Computed values

When the (001) surface of HoCo2Si2 (I4/mmm) is calculated with RPBE, the adsorption energy of OH calculated with the RPBE functional is -1.45 eV, the chlorine adsorption energy calculated with the RPBE functional is -2.24 eV and the RPBE adsorption energy difference ΔE_Cl − ΔE_OH is -0.793 eV.

When Hf5TaGe4 (P4/m, No. 83) (slab: large) is calculated with RPBE (remark: −2.59 eV on another face), the adsorption energy of OH calculated with the RPBE functional is -2.119 eV.

When a (100)-oriented surface of CaIrZn3 (P4/nmm, No. 129) is calculated with RPBE, the adsorption energy of OH calculated with the RPBE functional is -0.85 eV, the chlorine adsorption energy calculated with the RPBE functional is -1.56 eV and the RPBE adsorption energy difference ΔE_Cl − ΔE_OH is -0.709 eV.

When a (310)-oriented surface of Cu3Ir4O12 (Im-3, No. 204) is calculated with RPBE, the adsorption energy of OH calculated with the RPBE functional is 0.29 eV, the adsorption energy of OOH calculated with the RPBE functional is 3.32 eV and the DFT-RPBE adsorption energy of OH relative to that of OOH is -3.034 eV.

When a (110)-oriented surface of L21 Co2VGa (slab: large) is calculated with RPBE, the adsorption energy of OH calculated with the RPBE functional is -0.847 eV.

When a (001)-oriented surface of NbAu3 (P4/mmm, No. 123) is calculated with RPBE, the adsorption energy of OH calculated with the RPBE functional is 0.68 eV, the adsorption energy of OOH calculated with the RPBE functional is 3.95 eV and the DFT-RPBE adsorption energy of OH relative to that of OOH is -3.269 eV.

We ran RPBE on In3SbS2 (Immm, No. 71) (remark: +0.07 eV on another face) and found that its adsorption energy of OH calculated with the RPBE functional is 0.34 eV.

When γ′-Cu3Al is calculated with RPBE (remark: −0.22 eV on another face), the adsorption energy of OH calculated with the RPBE functional is 0.07 eV.

When a (10-11)-oriented surface of Ru3Te8 (R-3, No. 148) is calculated with RPBE, the adsorption energy of OH calculated with the RPBE functional is 0.70 eV, the adsorption energy of OOH calculated with the RPBE functional is 3.71 eV and the DFT-RPBE adsorption energy of OH relative to that of OOH is -3.009 eV.

We ran RPBE on La3Pd4Zn4 (Immm, No. 71) and found that its adsorption energy of OH calculated with the RPBE functional is -1.48 eV and its RPBE adsorption energy difference ΔE_Cl − ΔE_OH is -0.666 eV.

When a (100)-oriented surface of Ca2Pd3 (Immm, No. 71) is calculated with RPBE, the adsorption energy of OH calculated with the RPBE functional is -1.32 eV.

When a (110)-oriented surface of Ag4In3 (I4/mmm, No. 139) is calculated with RPBE (remark: relaxed again to a volume 9% larger than its try's), the adsorption energy of OH calculated with the RPBE functional is 0.36 eV.

When a (010)-oriented surface of BaMn3O6 (C2/m, No. 12) is calculated with RPBE, the adsorption energy of OH calculated with the RPBE functional is 0.47 eV, the adsorption energy of OOH calculated with the RPBE functional is 3.66 eV and the DFT-RPBE adsorption energy of OH relative to that of OOH is -3.192 eV.

We ran RPBE on a (101)-oriented surface of ErAsTe (Pnma, No. 62) and found that its adsorption energy of OH calculated with the RPBE functional is -1.33 eV.

When a (001)-oriented surface of ThCr2Si2-type SrCo2Si2 (I4/mmm, No. 139) is calculated with RPBE, the adsorption energy of OH calculated with the RPBE functional is -1.29 eV, the chlorine adsorption energy calculated with the RPBE functional is -2.46 eV and the RPBE adsorption energy difference ΔE_Cl − ΔE_OH is -1.166 eV.